First-principles data

Task: estimate the harmonic transition-state theory on r²SCAN+rVV10//rev-vdW-DF2 result for the reaction Al(N(CH3)2)(CH3)2* → Al(N(CH3)2)(CH3)* + CH3* on Mo(110) (remark: the same calculation in rev-vdW-DF2 missed its lab check on barriers; no saddle, as the path falls straight to the products).
Answer: log₁₀(k_−1/s⁻¹), reverse step, per site with θ = 1 for each reacting adsorbate, T = 300 °C 7.7 and log10 of the reactive uptake coefficient per gas-surface collision at T = 300 °C 0.0

Task: estimate the harmonic transition-state theory on r²SCAN+rVV10//rev-vdW-DF2 result for the reaction Rh(acac)3* → Rh(CH3C(O)CHC(CH2)O)(acac)2* + H* on Rh(111) precovered with 23.5 B per nm² (1.57 nm² cell, acac: acetylacetonate) (remark: the same calculation in rev-vdW-DF2 missed its lab check on clean surfaces' barriers; the surface itself rearranges; the layer rearranges into a higher form than its reference, and a lower one may exist; the layer has a lower arrangement that the search missed; the search may have missed a lower arrangement of the layer; the slab's lower magnetic state isn't used).
Answer: log₁₀(k_−1/s⁻¹), reverse step, per site with θ = 1 for each reacting adsorbate, T = 300 °C -19.4

Task: estimate the harmonic transition-state theory on optB88-vdW//rev-vdW-DF2 result for Al(CH3)3Cl* + WOCl3* → Al(CH3)2Cl* + WO(CH3)Cl3* on W(110) (remark: the same calculation in rev-vdW-DF2 missed its lab check on barriers; the barrier may be far too high, as the path may not begin at the reactant's lowest pose; only an estimate, as no saddle converged; further bonds break past the saddle).
Answer: log₁₀(k_−1/s⁻¹), reverse step, per site with θ = 1 for each reacting adsorbate, T = 300 °C -4.7

Q: What does harmonic transition-state theory on RPBE//rev-vdW-DF2 give for the reaction TiI4* + SiI3* → TiI3* + SiI4* on Si-terminated C49-TiSi2(021) (axes a < c < b) (remark: close to its periodic image, so may depend on the cell's size; further bonds break past the saddle)?
A: The log₁₀(k_−1/s⁻¹), reverse step, per site with θ = 1 for each reacting adsorbate, T = 300 °C is 9.1.

Task: estimate the harmonic transition-state theory on optB88-vdW//rev-vdW-DF2 result for the reaction CoCp2* + H* → Co(Cp)* + CpH* on Al/Co-terminated CoAl(110) (remark: the same calculation in rev-vdW-DF2 missed its lab check on barriers; the path may rise further; a lower path, on which other bonds change too, may exist; only an estimate, as no saddle converged).
Answer: log₁₀(k_−1/s⁻¹), reverse step, per site with θ = 1 for each reacting adsorbate, T = 300 °C -10.7

Q: What does harmonic transition-state theory on r²SCAN+rVV10//rev-vdW-DF2 give for cleavage of iodine from surface-bound SiBr2I, with SiBr2 and I both staying adsorbed, on TaSi2(10-12) terminated by silicon (remark: the same calculation in rev-vdW-DF2 missed its lab check on barriers; the surface itself rearranges)?
A: The log₁₀(k_−1/s⁻¹), reverse step, per site with θ = 1 for each reacting adsorbate, T = 300 °C is 8.5.

Task: estimate the harmonic transition-state theory on r²SCAN+rVV10//rev-vdW-DF2 result for the reaction Ru(C2H5)Cp(CO)2* → Ru(C2H5)Cp(CO)* + CO* on Ru(10-11) (remark: the same calculation in rev-vdW-DF2 missed its lab check on barriers; a bond is so stretched that an adsorbate may be little more than its pieces; the saddle is mainly another motion than the bond's breaking).
Answer: log₁₀(k_−1/s⁻¹), reverse step, per site with θ = 1 for each reacting adsorbate, T = 300 °C -4.9

Q: What does harmonic transition-state theory on rev-vdW-DF2 give for Co(CO)3(NO)* dissociation into Co(CO)2(NO)* and CO* on Co(0001) (remark: this method missed its lab check on barriers; it probably has a faster way to split; no saddle, as the path falls straight to the products)?
A: The log₁₀(k_−1/s⁻¹), reverse step, per site with θ = 1 for each reacting adsorbate, T = 300 °C is 7.9 and the log10 of the reactive uptake coefficient per gas-surface collision at T = 300 °C is 0.0.

Task: estimate the harmonic transition-state theory on r²SCAN+rVV10//rev-vdW-DF2 result for the dissociation of adsorbed SiCl into adsorbed Cl and Si on the Ni-terminated δ-Ni2Si(100) surface (lattice parameters b < a < c) (remark: the same calculation in rev-vdW-DF2 missed its lab check on barriers; the surface itself rearranges; the saddle is mainly another motion than the bond's breaking).
Answer: log₁₀(k_−1/s⁻¹), reverse step, per site with θ = 1 for each reacting adsorbate, T = 300 °C 7.8

Q: What does harmonic transition-state theory on RPBE//rev-vdW-DF2 give for the surface reaction Mo(NH2)I3(ads) → MoI3(ads) + NH2(ads) on Mo/N-terminated β-Mo2N(001) (remark: the program warned about an electronic state; further bonds break past the saddle)?
A: The log₁₀(k_−1/s⁻¹), reverse step, per site with θ = 1 for each reacting adsorbate, T = 300 °C is 10.5.

Task: estimate the harmonic transition-state theory on rev-vdW-DF2 result for Si3H8* dissociation to SiH3SiH2* + SiH3* on Mo3Si(110)-Si (remark: this method missed its lab check on barriers; an adsorbate has partly split; an earlier saddle may be higher; it probably has a faster way to split).
Answer: log₁₀(k_−1/s⁻¹), reverse step, per site with θ = 1 for each reacting adsorbate, T = 300 °C -0.2

Q: What does harmonic transition-state theory on RPBE//rev-vdW-DF2 give for the reaction AlCpI* → AlI* + (Cp)* on Al-terminated Al3Ta(110) (remark: the surface itself rearranges)?
A: The log₁₀(k_−1/s⁻¹), reverse step, per site with θ = 1 for each reacting adsorbate, T = 300 °C is 9.7.

Task: estimate the harmonic transition-state theory on rev-vdW-DF2 result for the reaction Ni(Me-amd)* → Ni* + Me-amd* on Al/Ni-terminated NiAl(110) precovered with 4.3 CN per nm² (0.94 nm² cell, Me-amd: N,N'-dimethylacetamidinate) (remark: this method missed its lab check on clean surfaces' barriers; the layer rearranges into a higher form than its reference, and a lower one may exist; the saddle has no imaginary mode on a rigid slab; the search may have missed a lower arrangement of the layer).
Answer: log₁₀(k_−1/s⁻¹), reverse step, per site with θ = 1 for each reacting adsorbate, T = 300 °C 6.8

Q: What does harmonic transition-state theory on optB88-vdW//rev-vdW-DF2 give for NH3* + F* -> NH2* + HF* on Ir (111) (remark: the same calculation in rev-vdW-DF2 missed its lab check on barriers)?
A: The log₁₀(k_−1/s⁻¹), reverse step, per site with θ = 1 for each reacting adsorbate, T = 300 °C is 8.9.

Q: What does harmonic transition-state theory on optB88-vdW//rev-vdW-DF2 give for the reaction CH2OH* → CHOH* + H* on Si-terminated tetragonal MoSi2(112) (remark: the same calculation in rev-vdW-DF2 missed its lab check on barriers; the surface itself rearranges; the barrier may be too low, as DFT didn't follow the whole path)?
A: The log₁₀(k_−1/s⁻¹), reverse step, per site with θ = 1 for each reacting adsorbate, T = 300 °C is 2.3.

Q: What does harmonic transition-state theory on RPBE//rev-vdW-DF2 give for SiH2OCH(CH2N(CH3)2)(CH3)* → SiHOCH(CH2N(CH3)2)(CH3)* + H* on the Ni(111) surface?
A: The log₁₀(k_−1/s⁻¹), reverse step, per site with θ = 1 for each reacting adsorbate, T = 300 °C is 9.8.